DFT results

DFT (r2SCAN) gives a Ga atom (neighbours O at 1.90, 1.91 and 1.94 Å; H at 1.88 Å; nearest metal Zn at 2.77 Å; 1.88 Å from the defect) with the most spin in its sphere at an O vacancy holding one H (charge 0; as H on metal; the missing O was bonded to 3 Ga; nearest metals Ga at 1.8 Å, Ga at 1.9 Å, Ga at 2.8 Å, Ga at 2.9 Å and Zn at 3.4 Å) in amorphous Ga-Zn-O with Ga:Zn = 5:1 (remark: not checked against measurements; a learned potential made the glass; the structure isn't a minimum in HSE06; this method's Ga and In couplings were 30 to 70% too small in two measured radicals; the isotropic part lacks core polarization; this form is never the stable one in HSE06) an isotropic ⁶⁹Ga hyperfine coupling of 1846 MHz, a principal ⁶⁹Ga hyperfine value (smallest in size) of 1791 MHz, a principal ⁶⁹Ga hyperfine value (middle in size) of 1796 MHz and a principal ⁶⁹Ga hyperfine value (largest in size) of 1952 MHz.

LAK on r2SCAN geometries gives a Ga atom (neighbours O at 1.84, 1.85, 1.85 and 1.86 Å; nearest metal Zn at 3.11 Å; 4.58 Å from the defect) at an O vacancy (charge +1; the missing O was bonded to 2 In, 1 Ga and 1 Zn; nearest metals Ga at 1.7 Å, Zn at 2.0 Å, In at 2.5 Å, In at 2.9 Å and Ga at 3.2 Å) in InGaZnO₄ in a low-density amorphous state at 5.53 g/cm³ (remark: not checked against measurements; a learned potential made the glass; the isotropic part lacks core polarization; this form is never the stable one in HSE06) an isotropic ⁶⁹Ga hyperfine coupling of 100 MHz, a principal ⁶⁹Ga hyperfine value (smallest in size) of 95.0 MHz, a principal ⁶⁹Ga hyperfine value (middle in size) of 95.0 MHz and a principal ⁶⁹Ga hyperfine value (largest in size) of 110 MHz.

LAK on r2SCAN geometries gives a Ga atom (neighbours O at 1.83, 1.84, 1.86 and 1.86 Å; nearest metal Ga at 2.93 Å; 4.06 Å from the defect) at an O vacancy (charge +1; the missing O was bonded to 3 Ga; nearest metals Ga at 1.9 Å, Ga at 2.4 Å, Ga at 3.0 Å, Ga at 3.2 Å and Ga at 3.7 Å) in a-Ga₂O₃ (remark: not checked against measurements; a learned potential made the glass; the isotropic part lacks core polarization; this form is never the stable one in HSE06) an isotropic ⁶⁹Ga hyperfine coupling of 41.8 MHz, a principal ⁶⁹Ga hyperfine value (smallest in size) of 38.9 MHz, a principal ⁶⁹Ga hyperfine value (middle in size) of 39.7 MHz and a principal ⁶⁹Ga hyperfine value (largest in size) of 46.7 MHz.